We ran r²SCAN on a F interstitial in niobium trialuminide (space group I4/mmm, no. 139) (most stable site, F next to 2 Al and 1 Nb) and found that its shortest F-Al interatomic distance is 1.80 angstrom, its shortest F-Nb interatomic distance is 2.19 angstrom and its distance between the F atom and the closest Al site of the perfect lattice is 1.46 angstrom.
When an Ir interstitial in beta-trisilicon tetranitride (space group P6_3/m, no. 176) (net spin 1 μB at charge -2 and 0 μB at charge -3, in a metastable form at charge -3) is calculated with DD-r²SCAN (remark: one charge is never the lowest (negative U)), the (2-/3-) CTL above the VBM is 5.09 eV and the (2-/3-) CTL below the CBM is 1.86 eV.
When O vacancy in the vicinity of the a-In3GaZn2O8/a-HfO2 interface (2.9 Å into the amorphous In3GaZn2O8 from interface 1, total charge +2, reaction: H in the O vacancy + H on a nearby anion → the vacancy + H2) is calculated with r²SCAN (remark: one path at one site in one model; an end point may not be fully relaxed; not checked against measurements), the ΔE = E_final − E_initial is 0.23 eV.
When a free-standing (101) slab of tetragonal (P42/nmc) HfO2 with 6 cation layers (indexed on a 3.6 × 3.6 × 5.2 Å cell, bare, doped with 1 N for O and 1 F for O per 45 Å² cell, dopants in the second cation layer) is calculated with r²SCAN+rVV10 (remark: not checked against measurements; includes the doped film's leaving its phase), the mean number of cations bound to F is 3, the ⟨d_bond⟩ of F is 2.220 angstrom, the average Bader effective charge of F is -0.81 e, the mean number of cations bound to N is 4, the ⟨d_bond⟩ of N is 2.090 angstrom and the average Bader effective charge of N is -1.64 e.
When the tetragonal (P42/nmc) phase of Hf0.5Zr0.5O2 doped with La on 6.25% of cation sites, with 1.56% of the O sites vacant for charge compensation (clamped to the polar phase's (111) plane at +1% biaxial strain, in its own lowest orientation, one quasi-random Hf15Zr15La2O63 cell) is calculated with r²SCAN (remark: the same calculation in r2SCAN+rVV10 missed its lab check; the tetragonal cell is distorted, and is tetragonal only on average), the energy relative to the polar orthorhombic Pca2_1 film is 12.9 meV per formula unit.
When Hf0.5Zr0.5O2:(Y,W) in the polar Pca2₁ phase, on 12.5% and 6.25% of cation sites respectively (stress-free, one quasi-random Hf13Zr13Y4W2O64 cell) is calculated with r²SCAN+rVV10 (remark: not checked against measurements), the average high-frequency dielectric constant ε_∞ is 4.90.
We ran r²SCAN molecular dynamics on one impact of a neutral 14.3 eV Xe atom on clean (111) surface of platinum (incident at 45° from the normal, on a line that passes 1.84 Å from Pt at the top and 1.91 Å from Pt at the top, slab at 0 K, depths below the host's highest atom, negative above it) (remark: one trajectory, not a mean) and found that its projectile depth d(t = 1.3 fs) is -4.30 angstrom, its projectile depth d(t = 16.5 fs) is -3.80 angstrom, its projectile depth d(t = 30.6 fs) is -3.34 angstrom, its projectile depth d(t = 44.8 fs) is -2.88 angstrom, its projectile depth d(t = 59 fs) is -2.42 angstrom and its projectile depth d(t = 73.8 fs) is -1.99 angstrom.
We ran B3LYP-D4/C-PCM on the first transition state in the aqueous cleavage of the Si-N bond of Si(NH2)2(OH)-NH2 (a cluster model of silicon nitride) by acid hydrolysis with H3O⁺ (3 further explicit waters, etchant at 1 mol/L, associative path; at this point: Si-O forms) and found that its d(Si–N) for the bond to the leaving group is 1.874 angstrom, its magnitude of the imaginary frequency ν‡ is 94 cm-1, its Si-O distance (forming bond) is 2.626 angstrom and its entering group–reaction centre–leaving group angle is 175 deg.
When a single Al self-diffusion hop by the vacancy mechanism in Pt2Al3 intermetallic (space group P-3m1, no. 164) (3.04 Å jump with fractional vector 0.33, 0.67, -0.35, from the 1a Al site to the 2d Al site) is calculated with PBEsol + a wind-force scattering model (remark: the same calculation in r2SCAN missed its lab check; its sign is often wrong in transition metals), the electron-wind coefficient K = Z*_wind ρ for current along the jump (negative for a push along the electron flow) is -41 μΩ-cm.
We ran harmonic transition-state theory on r²SCAN+rVV10//rev-vdW-DF2 on the reaction SiCl3CH3* → SiCl2CH3* + Cl* on Mo(110) (remark: the same calculation in rev-vdW-DF2 missed its lab check on barriers; the saddle is mainly another motion than the bond's breaking) and found that its log10 k_fwd (s⁻¹) at 200 °C is 10.1, its log10 k_fwd (s⁻¹) at 300 °C is 10.4, its log10 k_fwd (s⁻¹) at 400 °C is 10.7, its base-10 logarithm of the per-site reverse rate constant in s⁻¹ at 300 °C and unit coverages is -12.8 and its log10 of the reactive sticking coefficient at 300 °C is -0.1.
When the gas-phase dissociation RhCp(C2H4)(CO) → Rh(C2H4)(CO) + Cp is calculated with r²SCAN-D4//ωB97X-D3(BJ) (remark: not checked against measurements), the bond cleavage energy at 0 K is 3.59 eV.
When the reaction Si-C + NH3 → Si-NH2 + H-C of one molecule with one Si-C bond in a-SiCN:H (21 at.% H, Si46N32C26H28) (at one 1.88 Å bond picked as typical, with the attacked Si bonded to 2 N and 2 C, and the leaving C to 1 H and 3 Si at angles of 109°, 114° and 116° to the bond) is calculated with r²SCAN on r²SCAN+rVV10 geometries (remark: the same calculation in r2SCAN+rVV10 missed its lab check on reaction energies; the glass is a bond-switching model; this glass's gap and easiest reactions may be those of defects), the Δ_rE relative to the infinitely separated molecule and glass, negative if exoergic is 0.28 eV.
When the band of the Ge-H stretch of GeH bonded to three Si (one mode per cell) at the reacting site before the step Cl* + H* → HCl(g) (at two bonded surface atoms (Si-Cl and Ge-H)) on (110)-oriented silicon with hydrogen surface termination outside the reaction site (1.3 nm² cell) is calculated with GGA-PBEsol, the ⟨d⟩ of the stretching bonds is 1.547 angstrom.
When the band of the antisymmetric Si-H stretch of SiH3 bonded to O (one mode per cell) at the reacting site after the step Hf-O-H* + SiH3(NiPr2) → Hf-O-SiH3* + HNiPr2 (earlier: HfCl4 binds at O-H and loses Cl as HCl, then H2O replaces the grafted group's Cl with OH, releasing HCl (three times)) on hydroxylated (101) face of α-cristobalite SiO2 with 4.9 OH nm⁻² present as single silanols (1.6 nm² cell) is calculated with r²SCAN+rVV10 (remark: the product may have lower forms), the ⟨d⟩ of the stretching bonds is 1.483 angstrom and the Cartesian interatomic force constant along the bond is 16.5 eV/Å².
When the splitting of adsorbed MoOI3 into adsorbed MoOI2 and one iodine adatom on the silicon-terminated (10-11) plane of hexagonal MoSi2 is calculated with optB88-vdW//rev-vdW-DF2 (remark: this method puts whole depositions too far uphill; the surface itself rearranges), the ΔE_rxn (species adsorbed separately) is -0.87 eV.
We ran r²SCAN+rVV10 on the reaction Ru(EtCp)2 → C14H17Ru* + H* (by C-H scission; Ru(EtCp)2 = bis(ethylcyclopentadienyl)ruthenium) at a full inhibitor layer of aniline (bound by aniline → C6H6N* + ½ H2; 2.0 per nm²) on clean tungsten (110) surface (1.48 nm² cell) and found that its q_B(reacting C, TS) from Bader charge analysis is -0.31 e and its q_B(reacting H, TS) from Bader charge analysis is -0.05 e.